formula, theory, remark, result
cubic SrMg(100)/tetragonal tribarium silicate (112), r²SCAN+rVV10, this method failed a lab check: work of separation, work of separation 0.872 J/m²
monoclinic barium bismuthate (001)/4H silicon carbide (0001)A, r²SCAN+rVV10, -, work of separation 3.39 J/m²; shortest distance across 1.60 Å; interface dipole -0.0704 eV
orthorhombic lead zirconate (100)/orthorhombic lanthanum scandate (001), r²SCAN+rVV10, -, work of separation 0.974 J/m²; shortest distance across 2.13 Å; interface dipole 0.923 eV
cubic titanium nitride (100)/tetragonal zinc tin arsenide (100), r²SCAN+rVV10, this method failed a lab check: work of separation, work of separation 1.21 J/m²
P-3m1 CaMg2As2(10-11) on Ima2 Ba2In2O5(100), r²SCAN+rVV10, -, work of separation 1.99 J/m²; shortest distance across 1.89 Å; interface dipole -1.32 eV
CsCl-type NdZn(110)/indium monoselenide (0001) [P6̄m2], r²SCAN+rVV10, this method failed a lab check: work of separation, work of separation 1.42 J/m²
fcc gold(110)/rhombohedral thallium bismuth sulfide (101̄4), r²SCAN+rVV10, this method failed a lab check: work of separation, work of separation 1.24 J/m²
Pnma PtSi(100) on R32 Ni3Se2(10-11), r²SCAN+rVV10, -, work of separation 1.55 J/m²; shortest distance across 2.18 Å; contact potential 0.535 eV
P3121 GaPO4(10-12) on Pna21 BeSiN2(010), r²SCAN+rVV10, -, work of separation 1.77 J/m²; shortest distance across 1.65 Å; interface dipole 1.72 eV
hexagonal hafnium(101̄0)/wurtz-stannite copper zinc silicon sulfide (110), r²SCAN+rVV10, this method failed a lab check: work of separation, work of separation 2.24 J/m²
R-3m NaLuS2(0001) on P63/mmc MoSe2(0001), r²SCAN+rVV10, -, work of separation 0.295 J/m²; shortest distance across 2.83 Å; interface dipole -1.23 eV
tetragonal tin(110)/β-W(110), r²SCAN+rVV10, -, work of separation 3.42 J/m²; shortest distance across 2.71 Å; contact potential 0.422 eV